First-principles data

1. aqueous-phase H2O2 oxidation of the Si(SiH3)F2-SiH3 cluster model of Si at its Si-Si bond, single-step oxidation, etchant concentration 1 mol L⁻¹, no added explicit H2O: ωB97M-V/C-PCM//B3LYP-D4 (remark: this method missed its lab check; the change with temperature is unreliable; a closed shell was kept, though an open one is lower; probably too high, as this functional overestimates saddles with a long O-O bond) lg(k/s⁻¹) per bond from Eyring theory at 80 °C and c(etchant) = 1 mol/L -8.7
2. wurtzite GaN (P63mc), Al on Ga's site next to Mn on Ga's site, charge -1, spin 5/2, about C1 symmetry, nucleus: Al with 4 N at 1.85 to 1.91 Å, part of the defect, 3.18 Å from the atom with the most spin: DD-PBE0 on HSE06 geometries (remark: the isotropic part lacks core polarization) a_iso(²⁷Al) 2.61 MHz, b(²⁷Al) = (A∥ − A_iso)/2 0.56 MHz